Task: estimate the DFT-LDA result for tetragonal Ga2Pd2RhIrHf2 in No. 115.
Answer: reflectance (589 nm) 41.01 %, refractive index at 589 nm 3.160, optical constant k at λ = 589 nm 2.030, refractive index at 193 nm 1.667 and optical constant k at λ = 193 nm 2.359

Task: estimate the r2SCAN meta-GGA result for trigonal Ti2VSi3C6 in No. 156 (+2% uniaxial deformation along [11-20], cell otherwise fixed).
Answer: reflectance (589 nm) 36.21 %, refractive index at 589 nm 3.867, optical constant k at λ = 589 nm 0.748, refractive index at 193 nm 1.759 and optical constant k at λ = 193 nm 1.771

Task: estimate the GGA-PBEsol result for Ba3SrNi2As2O12 in P-4m2 (remark: doubtful: two programs disagree under PBEsol).
Answer: reflectance (589 nm) 44.40 %

Q: What does r2SCAN meta-GGA give for tetragonal La2ZnC2 in No. 139?
A: The reflectance (589 nm) is 44.78 %, the refractive index at 589 nm is 3.636, the optical constant k at λ = 589 nm is 2.201, the refractive index at 193 nm is 1.871 and the optical constant k at λ = 193 nm is 1.535.

Q: What does GGA-PBEsol give for Ag2ZnSnSTe3 in Cm (-2% biaxial strain in the (001) plane)?
A: The reflectance (589 nm) is 30.57 %, the refractive index at 589 nm is 3.230, the optical constant k at λ = 589 nm is 0.846, the refractive index at 193 nm is 1.440 and the optical constant k at λ = 193 nm is 2.087.

Q: What does GGA-PBEsol give for monoclinic GaZnRh2Ti2 in No. 12?
A: The reflectance (589 nm) is 52.35 %, the optical constant k at λ = 589 nm is 3.028, the refractive index at 193 nm is 1.261 and the optical constant k at λ = 193 nm is 2.114.

Task: estimate the r²SCAN+rVV10 result for alpha-AuTi (+1.5% equibiaxial strain in (110)).
Answer: reflectance (589 nm) 58.14 %, refractive index at 589 nm 3.340, optical constant k at λ = 589 nm 3.616, refractive index at 193 nm 1.360 and optical constant k at λ = 193 nm 2.244

Task: estimate the vdW-DF-cx result for orthorhombic Ni3Ti in No. 59.
Answer: reflectance (589 nm) 59.60 %, refractive index at 589 nm 4.349, optical constant k at λ = 589 nm 3.801, refractive index at 193 nm 0.896 and optical constant k at λ = 193 nm 1.893

Q: What does GGA-PBEsol give for hexagonal SnGaY in No. 191 (in the unit cell of PuGaSn)?
A: The reflectance (589 nm) is 64.20 %, the refractive index at 589 nm is 3.327, the optical constant k at λ = 589 nm is 4.295, the refractive index at 193 nm is 0.521 and the optical constant k at λ = 193 nm is 2.393.

Task: estimate the r2SCAN meta-GGA result for tetragonal ordered In0.5Ga0.5As0.25Sb0.75 in No. 99.
Answer: reflectance (589 nm) 76.63 %, refractive index at 589 nm 2.765, optical constant k at λ = 589 nm 5.757, refractive index at 193 nm 0.936 and optical constant k at λ = 193 nm 2.210

Task: estimate the r2SCAN meta-GGA result for rhombohedral In2Hf3 in No. 166 (0.5 GPa).
Answer: reflectance (589 nm) 50.40 %, refractive index at 589 nm 3.461, optical constant k at λ = 589 nm 2.830, refractive index at 193 nm 1.392 and optical constant k at λ = 193 nm 2.264

Task: estimate the GGA-PBEsol result for orthorhombic PdAu2Ta in No. 59.
Answer: reflectance (589 nm) 49.24 %, optical constant k at λ = 589 nm 2.527, refractive index at 193 nm 1.506 and optical constant k at λ = 193 nm 2.241

Task: estimate the DFT-LDA result for orthorhombic Ca2GeSe4 in No. 65.
Answer: reflectance (589 nm) 20.88 %, refractive index at 589 nm 2.623, optical constant k at λ = 589 nm 0.368, refractive index at 193 nm 1.439 and optical constant k at λ = 193 nm 2.300

Q: What does r2SCAN meta-GGA give for monoclinic SrP3 in No. 12 (3 GPa)?
A: The reflectance (589 nm) is 34.03 %, the refractive index at 589 nm is 3.707, the optical constant k at λ = 589 nm is 0.566, the refractive index at 193 nm is 2.076 and the optical constant k at λ = 193 nm is 2.262.

Q: What does GGA-PBEsol give for orthorhombic Co5Ta3 in No. 65?
A: The reflectance (589 nm) is 59.30 % and the refractive index at 193 nm is 1.123.

Q: What does BLYP give for 1T-palladium diselenide in No. 164?
A: The reflectance (589 nm) is 75.14 %, the refractive index at 589 nm is 2.223, the optical constant k at λ = 589 nm is 5.037, the refractive index at 193 nm is 1.576 and the optical constant k at λ = 193 nm is 0.983.